Computed values

r2SCAN predicts that rhombohedral BaCaIn4Sr2 (R-3m) has an unscreened Drude ħω_p of 4.11 eV, a lowest plasmon frequency of 9.84 eV, a Q_LSP (−ε′/ε″) at 633 nm of 0.74, a solar absorptance of an opaque sample of 34 %, a visible light transmittance of a 10 nm film of 36 % and a hyperbolic bandwidth of 0.00 eV.